Computed values

When Al2Nb3Ti3C4 in P-3m1 is calculated with DFT (PBEsol), the density of states within about 0.4 eV of the Fermi level is 0.309 states/eV per atom. We ran revPBE on an atomically thin sheet of Ti2Hf2S4TeSe3 (uniaxial strain of -0.75% parallel to the shortest primitive vector) (remark: doubtful) and found that its ionization energy is 5.30 eV. We ran PW91 on cubic ZrBaO3 and found that its mean electron mass is 0.51 m_e. We ran GW (G0W0 from PBE) on wurtzite AlN and found that its computed band gap is 5.50 eV. Experiment gives AlN (P63mc) a band gap of 6.1 eV (wurtzite, 0 K). When CdCo3O4 in Pm is calculated with DFT (PBEsol) (remark: not the ground state), the density is 6.137 g/cm³, the mean distance to the nearest neighbour is 1.950 Å, the lattice constant a is 5.346 Å, the lattice constant b is 3.193 Å, the lattice constant c is 5.599 Å and the β of the conventional cell is 90.66 °. We ran DFT (PBE) on Pr8MnFe3 in P63mc and found that its lattice constant a is 10.20 Å and its lattice constant c is 7.203 Å. We ran DFT (PBEsol) on AlCoMnNb in F-43m (under biaxial strain of -1.5% in the (001) plane) and found that its energy relative to the unstrained cell is 7.572 meV/atom and its mean in-plane stress, positive in tension is -6.285 GPa. We ran SevenNet-l3i5 (machine-learned potential) on ordered Ga0.5Al0.5P in P-4m2 and found that its volume is 20.8 Å³/atom. When MgZn5O6 in R3 is calculated with SevenNet-0 (machine-learned potential), the elastic constant C44 is 37.83 GPa, the Poisson's ratio (Hill average) is 0.360, the longitudinal speed of sound in a polycrystal is 6.077 km/s, the transverse speed of sound in a polycrystal is 2.846 km/s and the elastic Debye temperature is 412.3 K. We ran DFT-LDA on Sn2Mn3V3 in Amm2 (under biaxial strain of -1.6% in the (001) plane) (remark: doubtful) and found that its density of states within about 0.2 eV of the Fermi level is 0.937 states/eV per atom, its spin polarisation near the Fermi level is 20.72 % and its largest spin moment on one atom is 1.696 μB. When CuPdTi2 in Pmm2 is calculated with DFT-LDA (remark: doubtful: it includes the strain energy of another functional's geometry), the energy of formation is -0.33 eV/atom. We ran PET-OMat-S (machine-learned potential) on Ti2ZrBa3O9 in Cmm2 (under biaxial strain of +1.6% in the (100) plane) and found that its energy relative to the unstrained cell is 5.516 meV/atom and its mean in-plane stress, positive in tension is 3.741 GPa.